{"compound": "YbPt2", "space_group": "Fd-3m", "method": "HSE06", "density of states within about 0.4 eV of the Fermi level [states/eV per atom]": 0.538}
{"compound": "tetragonal TaNb14Rh", "space_group": "P4/mmm", "system": "neutral Ta(Nb) center (site 4 of 5), 32 atoms per supercell", "method": "PBEsol", "density of states within about 0.4 eV of the Fermi level [states/eV per atom]": 1.119}
{"compound": "tetragonal Ba3LaAu4", "space_group": "P4/mmm", "method": "MS1", "density of states within about 0.4 eV of the Fermi level [states/eV per atom]": 0.724}
{"compound": "monoclinic La2PdGe2", "space_group": "C2/m", "system": "Pt(Pd) center, 1 out of 6", "method": "r²SCAN+rVV10", "density of states within about 0.4 eV of the Fermi level [states/eV per atom]": 0.539}
{"compound": "In", "space_group": "P63/m", "system": "Pb substituting for In (8-fold site), 1 in 24", "method": "HSE06", "remark": "doubtful: the cells may differ in a second way, such as a distortion that only some of them made, so their differences needn't come from the stated change", "density of states within about 0.4 eV of the Fermi level [states/eV per atom]": 0.400}
{"compound": "Hf2ZrNbN4", "space_group": "Pmm2", "method": "r2SCAN", "density of states within about 0.4 eV of the Fermi level [states/eV per atom]": 0.318}
{"compound": "monoclinic Au4Ag2Li3", "space_group": "C2/m", "method": "r²SCAN+D4+SOC", "density of states within about 0.4 eV of the Fermi level [states/eV per atom]": 0.242}
{"compound": "tetragonal Ti5Ru4Zn", "space_group": "P4/mmm", "method": "OFR2", "density of states within about 0.4 eV of the Fermi level [states/eV per atom]": 0.352}
{"compound": "cubic Ti2FeIr", "space_group": "Fm-3m", "system": "neutral Ti(Fe) center, 32 atoms per supercell", "method": "r2SCAN", "density of states within about 0.4 eV of the Fermi level [states/eV per atom]": 0.564, "spin polarisation near the Fermi level [%]": 25.12, "net spin moment of the cell [μB]": 8.024, "largest spin moment on one atom [μB]": 1.926}
{"compound": "Hf4Co7Si6", "space_group": "Im-3m", "method": "vdW-DF-cx", "density of states within about 0.4 eV of the Fermi level [states/eV per atom]": 0.488}
{"compound": "triclinic NbWS3Se", "space_group": "P1", "method": "GFN1-xTB (tight binding)", "density of states within about 0.4 eV of the Fermi level [states/eV per atom]": 0.603}
{"compound": "monoclinic CaRu2S5O", "space_group": "Cm", "method": "LDA", "density of states within about 0.4 eV of the Fermi level [states/eV per atom]": 0.446}
{"compound": "hexagonal ordered TiP0.5Sb0.5", "space_group": "P63/mmc", "system": "Ge(Sb) center, 1 out of 8", "method": "HISS", "density of states within about 0.4 eV of the Fermi level [states/eV per atom]": 0.335}
{"compound": "Hf2TaSSe5", "system": "2D slab", "method": "HSE06", "density of states within about 0.4 eV of the Fermi level [states/eV per atom]": 0.278}
{"compound": "orthorhombic ScCo4Al8", "space_group": "Immm", "method": "r2SCAN", "density of states within about 0.4 eV of the Fermi level [states/eV per atom]": 0.647}
{"compound": "tetragonal FeAl2B2", "space_group": "P4/mbm", "system": "neutral B(Fe) center, 40 atoms per supercell", "method": "HSEsol", "density of states within about 0.4 eV of the Fermi level [states/eV per atom]": 0.159, "spin polarisation near the Fermi level [%]": 0.52, "net spin moment of the cell [μB]": 6.881, "largest spin moment on one atom [μB]": 1.683}
{"compound": "monoclinic ordered Au2Sn0.5Si0.25Ge0.25Sb", "space_group": "C2/m", "method": "LDA", "density of states within about 0.4 eV of the Fermi level [states/eV per atom]": 0.414}
{"compound": "orthorhombic Au5Sb3", "space_group": "Pmm2", "system": "neutral Au(Sb) center (site 3 of 3), 32 atoms per supercell", "method": "HSE06", "remark": "doubtful", "density of states within about 0.4 eV of the Fermi level [states/eV per atom]": 0.272}
{"compound": "tetragonal Mn2Fe2Co", "space_group": "I4/mmm", "system": "Re(Mn) center, 1 out of 10", "method": "optB88-vdW", "density of states within about 0.4 eV of the Fermi level [states/eV per atom]": 1.222, "spin polarisation near the Fermi level [%]": 11.17, "net spin moment of the cell [μB]": 42.93, "largest spin moment on one atom [μB]": 2.477}
{"compound": "Sc4IrCu2Al", "space_group": "R-3m", "system": "Ta substituting for Sc (next to 3 Al, 4 Cu, 1 Ir and 6 Sc), 1 in 16", "method": "HSE06", "density of states within about 0.4 eV of the Fermi level [states/eV per atom]": 0.476}
{"compound": "cubic Nb6WAl", "space_group": "Pm-3", "method": "HSE06", "density of states within about 0.4 eV of the Fermi level [states/eV per atom]": 0.642}
{"compound": "Ta2Nb2MoSe10", "space_group": "Cm", "system": "Bi substituting for Se (site 8 of 10), 1 in 30", "method": "r²SCAN+rVV10", "density of states within about 0.4 eV of the Fermi level [states/eV per atom]": 0.538}
{"compound": "hexagonal Hf2Ge", "space_group": "P-62m", "system": "neutral H(i) center, 27 atoms per supercell", "method": "optPBE-vdW", "density of states within about 0.4 eV of the Fermi level [states/eV per atom]": 0.451}
{"compound": "tetragonal ordered Ba0.5Sr0.5Ga3Al", "space_group": "P4mm", "method": "r2SCAN", "remark": "doubtful", "density of states within about 0.4 eV of the Fermi level [states/eV per atom]": 0.275}